interstitial Ir in amorphous MgSiO3, charge 0, mean over cells by DD-PBE0 on r2SCAN geometries (remark: not checked against measurements; a learned potential made the glass) => Em (10 Å, from lowest-energy site) 2.57 eV
interstitial W in amorphous In2O3, charge +6, mean over cells by HSE06 on r2SCAN geometries (remark: not checked against measurements; a learned potential made the glass; a saddle is unconfirmed; a lower path may be missing) => Em (10 Å, from lowest-energy site) 7.01 eV